First-principles data

The (201) facet of orthorhombic CaPdSn [Pnma] was studied in r2SCAN, where its work function equals 3.49 eV.
The (20-1) facet of monoclinic BiInS2 [P2_1/m] was studied in r2SCAN+rVV10, where its work function equals 5.03 eV.
Within r2SCAN, the (0001) surface of WRe2Os2C2 [P63/mmc] is found to have a work function of 5.17 eV.
The (041) facet of orthorhombic BCo3 [Cmcm] was studied in r2SCAN, where its work function equals 4.51 eV.
Within r2SCAN, the (101) facet of tetragonal NiPd2Zn [I4/mmm] is found to have a work function of 4.49 eV.
Within r2SCAN, the (110) facet of orthorhombic AlTi2V [Cmcm] is found to have a work function of 4.13 eV.
Within r2SCAN, the (001) surface of Fe4Co3Ni [P2/m] is found to have a work function of 4.77 eV.
The (100) facet of cubic B6Fe12Mg3Ni8 [Fm-3m] was studied in r2SCAN, where its work function equals 3.94 eV.
The (100) facet of orthorhombic Mn5N2Zn [Cmmm] was studied in r2SCAN, where its work function equals 3.82 eV.
Within r2SCAN, the (11-23) facet of rhombohedral Fe3RuY2 [R-3m] is found to have a work function of 3.35 eV.
Within r2SCAN, the (310) facet of tetragonal BCoNi [P4/mbm] is found to have a work function of 4.70 eV.
The (101) facet of orthorhombic O4RhZn2 [Imma] was studied in r2SCAN, where its work function equals 4.46 eV.
Within r2SCAN, the (201) facet of monoclinic CaFe2Ge2 [C2/m] is found to have a work function of 3.86 eV.
Within r2SCAN, the (301) facet of tetragonal Ni4ScSi2 [P4_2/mnm] (non-spin-polarized) is found to have a work function of 4.37 eV.
Within r2SCAN, the (131) facet of orthorhombic B4Co4LaTh [Cmmm] (non-spin-polarized) is found to have a work function of 3.53 eV.
The (310) facet of tetragonal InMg [I4_1/a] was studied in r2SCAN, where its work function equals 3.90 eV.